OsSi (Pm-3m) by GGA-PBE → elastic shear modulus 128 GPa, Young's modulus 336 GPa